Calculated properties

Crystal  Space group  Method  Remark  Heat of formation [eV atom⁻¹]
AgCuSi  P6_3/mmc  GGA-PBE  doubtful: it includes the strain energy of another functional's geometry  0.2
YIr2Si2  I4/mmm  PBEsol+SOC  -  -1.1
Ti2HfC3  I4/mmm  GGA-PBEsol  -  -0.9
CaBe2P2  P-3m1  PET-MAD-S 1.6 (machine-learned potential)  -  -0.9